First-principles data

Task: estimate the r²SCAN, for the best-conducting or the mean polarisation result for Ba3Nb16O23 [Cmmm] (remark: above a zero of ε1 at 0.63 eV that is too damped to count).
Answer: lowest plasmon energy for the most conductive or the average polarisation 13.20 eV

Task: estimate the r²SCAN, for the best-conducting or the mean polarisation result for Pt2MnAl [I4/mmm] (remark: above a zero of ε1 at 3.72 eV that is too damped to count).
Answer: lowest plasmon energy for the most conductive or the average polarisation 17.55 eV

Task: estimate the r²SCAN, for the best-conducting or the mean polarisation result for C3NSc8 [R-3m] (remark: above a zero of ε1 at 0.88 eV that is too damped to count).
Answer: lowest plasmon energy for the most conductive or the average polarisation 12.61 eV

Task: estimate the PBEsol, for the best-conducting or the mean polarisation result for InRhSc4 [F-43m] (wavelength: 633, thickness: 10) (remark: above a zero of ε1 at 0.51 eV that is too damped to count).
Answer: lowest plasmon energy for the most conductive or the average polarisation 12.48 eV

Task: estimate the r²SCAN, for the best-conducting or the mean polarisation result for Heusler FeRu2Si (remark: above a zero of ε1 at 0.89 eV that is too damped to count).
Answer: lowest plasmon energy for the most conductive or the average polarisation 20.42 eV

Q: What does r²SCAN+rVV10, for the best-conducting or the mean polarisation give for NiSn2Y3 [Pnma] (remark: above a zero of ε1 at 0.48 eV that is too damped to count)?
A: The lowest plasmon energy for the most conductive or the average polarisation is 13.64 eV.

Q: What does r²SCAN, for the best-conducting or the mean polarisation give for Fe2Si2U [I4/mmm] (remark: above a zero of ε1 at 1.51 eV that is too damped to count)?
A: The lowest plasmon energy for the most conductive or the average polarisation is 17.11 eV.

Task: estimate the r²SCAN, for the best-conducting or the mean polarisation result for Sm2Fe4Co13 [R3m].
Answer: lowest plasmon energy for the most conductive or the average polarisation 8.87 eV

Task: estimate the r²SCAN+rVV10, for the best-conducting or the mean polarisation result for Mg2ScSn [P4/mmm] (remark: above a zero of ε1 at 1.29 eV that is too damped to count).
Answer: lowest plasmon energy for the most conductive or the average polarisation 13.32 eV

Task: estimate the r²SCAN, for the best-conducting or the mean polarisation result for Ag2Mg5 [Ibam].
Answer: lowest plasmon energy for the most conductive or the average polarisation 9.54 eV

Q: What does r²SCAN, for the best-conducting or the mean polarisation give for Sc5Sn3 [P63/mcm] (remark: above a zero of ε1 at 0.32 eV that is too damped to count)?
A: The lowest plasmon energy for the most conductive or the average polarisation is 14.36 eV.

Q: What does r²SCAN, for the best-conducting or the mean polarisation give for B2Pt5 [C2/c] (remark: above a zero of ε1 at 2.59 eV that is too damped to count)?
A: The lowest plasmon energy for the most conductive or the average polarisation is 21.82 eV.

Q: What does r²SCAN, for the best-conducting or the mean polarisation give for HgLiMg3 [Cmcm]?
A: The lowest plasmon energy for the most conductive or the average polarisation is 9.97 eV.

Q: What does r²SCAN, for the best-conducting or the mean polarisation give for Fe5Co4Ge [R-3m] (remark: above a zero of ε1 at 1.66 eV that is too damped to count)?
A: The lowest plasmon energy for the most conductive or the average polarisation is 16.64 eV.

Task: estimate the r²SCAN, for the best-conducting or the mean polarisation result for HfScSn [P4/nmm] (remark: above a zero of ε1 at 1.13 eV that is too damped to count).
Answer: lowest plasmon energy for the most conductive or the average polarisation 15.06 eV

Task: estimate the r²SCAN, for the best-conducting or the mean polarisation result for Mg2O13Sn9 [C2/m] (remark: above a zero of ε1 at 1.42 eV that is too damped to count).
Answer: lowest plasmon energy for the most conductive or the average polarisation 3.31 eV

Q: What does r²SCAN, for the best-conducting or the mean polarisation give for Al9Ni4Sc11 [Cmmm] (remark: above a zero of ε1 at 1.29 eV that is too damped to count)?
A: The lowest plasmon energy for the most conductive or the average polarisation is 14.51 eV.

Task: estimate the r²SCAN, for the best-conducting or the mean polarisation result for Cu7In [Fm-3m].
Answer: lowest plasmon energy for the most conductive or the average polarisation 10.42 eV

Task: estimate the r²SCAN, for the best-conducting or the mean polarisation result for Ti3VC4 [R-3m] (remark: above a zero of ε1 at 1.05 eV that is too damped to count).
Answer: lowest plasmon energy for the most conductive or the average polarisation 12.20 eV

Task: estimate the r²SCAN, for the best-conducting or the mean polarisation result for CaMgPd [Pnma].
Answer: lowest plasmon energy for the most conductive or the average polarisation 7.30 eV

Task: estimate the r²SCAN, for the best-conducting or the mean polarisation result for CIY [C2/m].
Answer: lowest plasmon energy for the most conductive or the average polarisation 2.31 eV

Task: estimate the r²SCAN, for the best-conducting or the mean polarisation result for CuHf2Si2 [C2/m] (remark: above a zero of ε1 at 0.99 eV that is too damped to count).
Answer: lowest plasmon energy for the most conductive or the average polarisation 18.53 eV

Task: estimate the r²SCAN+rVV10, for the best-conducting or the mean polarisation result for Ca3Ga11 [Immm].
Answer: lowest plasmon energy for the most conductive or the average polarisation 13.49 eV

Task: estimate the r²SCAN+rVV10, for the best-conducting or the mean polarisation result for beta-niobium subnitride [P-31m] (wavelength: 747, thickness: 10) (remark: above a zero of ε1 at 0.79 eV that is too damped to count).
Answer: lowest plasmon energy for the most conductive or the average polarisation 14.48 eV

Q: What does r²SCAN, for the best-conducting or the mean polarisation give for Ni4P3Sc [P4/mmm] (remark: above a zero of ε1 at 1.55 eV that is too damped to count)?
A: The lowest plasmon energy for the most conductive or the average polarisation is 20.55 eV.

Q: What does r²SCAN, for the best-conducting or the mean polarisation give for B3Cr5 [I4/mcm] (wavelength: 430, thickness: 10) (remark: above a zero of ε1 at 2.01 eV that is too damped to count)?
A: The lowest plasmon energy for the most conductive or the average polarisation is 13.15 eV.

Q: What does r²SCAN, for the best-conducting or the mean polarisation give for bilayer calcium ruthenate [Cmc21]?
A: The lowest plasmon energy for the most conductive or the average polarisation is 1.23 eV.

Task: estimate the r²SCAN, for the best-conducting or the mean polarisation result for Hg3Li [P63/mmc].
Answer: lowest plasmon energy for the most conductive or the average polarisation 7.88 eV

Task: estimate the PBEsol, for the best-conducting or the mean polarisation result for Nb3Pd [Cmmm] (wavelength: 555, thickness: 200).
Answer: lowest plasmon energy for the most conductive or the average polarisation 11.99 eV

Task: estimate the r²SCAN+rVV10, for the best-conducting or the mean polarisation result for C5Hf6 [C2/m] (remark: above a zero of ε1 at 0.96 eV that is too damped to count).
Answer: lowest plasmon energy for the most conductive or the average polarisation 21.06 eV

Task: estimate the r²SCAN, for the best-conducting or the mean polarisation result for BaSn3 [P63/mmc].
Answer: lowest plasmon energy for the most conductive or the average polarisation 11.15 eV

Task: estimate the r²SCAN, for the best-conducting or the mean polarisation result for Zr4SiC3 [Cmcm] (remark: above a zero of ε1 at 0.75 eV that is too damped to count).
Answer: lowest plasmon energy for the most conductive or the average polarisation 19.40 eV